Simulation summary

## aluminum-doped tetragonal ZrO₂ (space group P42/nmc) with Al on 6.25% of its cation sites and compensating vacancies on 1.56% of its O sites, -2% biaxial strain relative to the polar phase's (001) plane, lowest-energy orientation for this phase, one Zr₃₀Al₂O₆₃ SQS cell
DFT-PBEsol results
remark: the same calculation in r2SCAN+rVV10 missed its lab check
average clamped static dielectric constant: 36.3
clamped static out-of-plane κ for a fourfold axis lying in the film plane: 45.9
lowest principal static dielectric constant at constant strain: 20.9
second-largest principal static permittivity at constant strain: 42.0
largest principal static dielectric constant at fixed strain: 46.1

## tetragonal polymorph of HfO₂ (P42/nmc) with cerium replacing 6.25% of the host cations, -2% biaxial strain relative to the polar phase's (111) plane, lowest-energy orientation for this phase, one Hf₃₀Ce₂O₆₄ SQS cell
DFT-PBEsol results
remark: the same calculation in r2SCAN+rVV10 missed its lab check; the tetragonal cell is distorted, and is tetragonal only on average
average clamped static dielectric constant: 24.5
out-of-plane static dielectric constant (constant strain, fourfold axis ~55° from the surface normal): 20.5
lowest principal static dielectric constant at constant strain: 17.1
second-largest principal static permittivity at constant strain: 24.1
largest principal static dielectric constant at fixed strain: 32.1

## magnesium-doped tetragonal HfO₂ (space group P42/nmc) with Mg on 3.12% of its cation sites and compensating vacancies on 1.56% of its O sites, -1% biaxial strain relative to the polar phase's (111) plane, lowest-energy orientation for this phase, one Hf₃₁MgO₆₃ SQS cell
DFT (LDA) results
remark: the same calculation in r2SCAN+rVV10 missed its lab check; the tetragonal cell is distorted, and is tetragonal only on average
average clamped static dielectric constant: 32.2
out-of-plane static dielectric constant (constant strain, fourfold axis ~55° from the surface normal): 30.0
lowest principal static dielectric constant at constant strain: 20.7
second-largest principal static permittivity at constant strain: 34.7
largest principal static dielectric constant at fixed strain: 41.2

## rock-salt MgO with 1 Be for Mg in 16 formula units, stress-free, space group R3m, pseudocubic axes a ≤ b ≤ c, single domain at 0 K and fixed strain
DFT (LDA) results
remark: the same calculation in r2SCAN+rVV10 missed its lab check; r2SCAN+rVV10 misses the rise in permittivity seen in real (Be,Mg)O films
mean zero-frequency dielectric permittivity ε(0): 9.96
ε_s along a: 9.96
static permittivity in the b direction: 9.96
ε_c(0): 9.96

## anatase TiO2 with 1 Mg for Ti and 2 F for O in 8 formula units, lowest arrangement found, stress-free, space group Cm, the ideal anatase cell's axes a ≤ b, single domain at 0 K and fixed strain
DFT-PBEsol results
remark: the same calculation in r2SCAN+rVV10 missed its lab check
mean zero-frequency dielectric permittivity ε(0): 43.4
ε_s along a: 61.9
static permittivity in the b direction: 46.5
ε_c(0): 21.8

## rutile-phase TiO₂, pseudomorphic (101) film on RuO₂, single-domain P21/c phase, ideal rutile frame, at 0 K and constant strain
DFT-PBEsol results
remark: the same calculation in r2SCAN+rVV10 missed its lab check; functionals disagree over twofold along one direction; undoped rutile TiO2 comes out much too soft
mean zero-frequency dielectric permittivity ε(0): 364
zero-frequency dielectric constant for E ⊥ film plane: 630
ε_s along a: 370
static permittivity in the b direction: 191
ε_c(0): 530

## Al-substituted polar orthorhombic Hf₀.₅Zr₀.₅O₂ with Al on 12.5% of cation sites and 3.12% of the O sites vacant to compensate it, relaxed lattice parameters and positions (zero stress), one Hf₁₄Zr₁₄Al₄O₆₂ SQS, no configurational averaging
DFT-PBEsol results
remark: a more distorted form of the stress-free polar phase is lower; linear only in small fields
average clamped static dielectric constant: 30.4
clamped static relative permittivity along a (long axis): 22.1
strain-clamped static dielectric constant ε_bb: 29.2
static relative permittivity ε_r along the polar c-axis at constant strain: 39.8

## tetragonal polymorph of ZrO₂ (P42/nmc) with silicon replacing 6.25% of the host cations, relaxed lattice parameters and positions (zero stress), one Zr₃₀Si₂O₆₄ SQS, no configurational averaging
DFT-PBEsol results
remark: the same calculation in r2SCAN+rVV10 missed its lab check
average clamped static dielectric constant: 45.1
lowest principal static dielectric constant at constant strain: 21.5
second-largest principal static permittivity at constant strain: 46.1
largest principal static dielectric constant at fixed strain: 67.6

## polar orthorhombic (Pca21) HfO2 with Y on 6.25% of the cation sites and Nb on 6.25% of the cation sites, stress-free, one quasi-random Hf28Y2Nb2O64 cell
hybrid DFT (HSE06) results
average clamped static dielectric constant: 22.2
clamped static relative permittivity along a (long axis): 19.4
strain-clamped static dielectric constant ε_bb: 24.2
static relative permittivity ε_r along the polar c-axis at constant strain: 22.9

## neodymium-doped tetragonal HfO₂ (space group P42/nmc) with Nd on 6.25% of its cation sites and compensating vacancies on 1.56% of its O sites, -2% biaxial strain relative to the polar phase's (001) plane, lowest-energy orientation for this phase, one Hf₃₀Nd₂O₆₃ SQS cell
DFT (r2SCAN) results
remark: the same calculation in r2SCAN+rVV10 missed its lab check; the tetragonal cell is distorted, and is tetragonal only on average
average clamped static dielectric constant: 35.5
clamped static out-of-plane κ for a fourfold axis lying in the film plane: 39.0
lowest principal static dielectric constant at constant strain: 23.0
second-largest principal static permittivity at constant strain: 37.4
largest principal static dielectric constant at fixed strain: 46.0

## Pca2₁ HfO₂ with 6.25% Si on the cation sites, relaxed lattice parameters and positions (zero stress), one Hf₃₀Si₂O₆₄ SQS, no configurational averaging
DFT-PBEsol results
average clamped static dielectric constant: 25.0
clamped static relative permittivity along a (long axis): 19.7
strain-clamped static dielectric constant ε_bb: 28.1
static relative permittivity ε_r along the polar c-axis at constant strain: 27.1

## Sr-substituted polar orthorhombic HfO₂ with Sr on 3.12% of cation sites and 1.56% of the O sites vacant to compensate it, (001) film, +2% biaxial strain, one Hf₃₁SrO₆₃ SQS
DFT (LDA) results
remark: not checked against measurements
average clamped static dielectric constant: 23.4
static dielectric constant perpendicular to the film plane at constant strain: 23.3
average ion-clamped dielectric constant ε_∞: 5.09
clamped static relative permittivity along a (long axis): 20.8
strain-clamped static dielectric constant ε_bb: 26.0
static relative permittivity ε_r along the polar c-axis at constant strain: 23.3

## rock-salt MgO with 4 Be for Mg in 16 formula units, lowest arrangement found, stress-free, space group Pmn21, pseudocubic axes a ≤ b ≤ c, single domain at 0 K and fixed strain
DFT-PBEsol results
remark: the same calculation in r2SCAN+rVV10 missed its lab check; r2SCAN+rVV10 misses the rise in permittivity seen in real (Be,Mg)O films
mean zero-frequency dielectric permittivity ε(0): 9.01
ε_s along a: 8.96
static permittivity in the b direction: 8.96
ε_c(0): 9.10

## Pca2₁ Hf₀.₅Zr₀.₅O₂ with 6.25% Ce on the cation sites, (111) film, +3% biaxial strain, one Hf₁₅Zr₁₅Ce₂O₆₄ SQS
DFT (LDA) results
remark: not checked against measurements
average clamped static dielectric constant: 28.8
static dielectric constant perpendicular to the film plane at constant strain: 27.4
average ion-clamped dielectric constant ε_∞: 5.48
clamped static relative permittivity along a (long axis): 23.2
strain-clamped static dielectric constant ε_bb: 31.1
static relative permittivity ε_r along the polar c-axis at constant strain: 32.2

## chromium-doped tetragonal ZrO₂ (space group P42/nmc) with Cr on 12.5% of its cation sites and compensating vacancies on 3.12% of its O sites, relaxed lattice parameters and positions (zero stress), one Zr₂₈Cr₄O₆₂ SQS, no configurational averaging
DFT (r2SCAN) results
remark: the same calculation in r2SCAN+rVV10 missed its lab check; the tetragonal cell is distorted, and is tetragonal only on average
average clamped static dielectric constant: 29.6
lowest principal static dielectric constant at constant strain: 23.3
second-largest principal static permittivity at constant strain: 27.8
largest principal static dielectric constant at fixed strain: 37.8

## HfO₂, polar orthorhombic phase (Pca21), (111) film, ε_xx = ε_yy = +1%
DFT (r2SCAN) results
remark: not checked against measurements
average clamped static dielectric constant: 22.6
static dielectric constant perpendicular to the film plane at constant strain: 21.8
average ion-clamped dielectric constant ε_∞: 4.70
clamped static relative permittivity along a (long axis): 19.8
strain-clamped static dielectric constant ε_bb: 25.0
static relative permittivity ε_r along the polar c-axis at constant strain: 23.2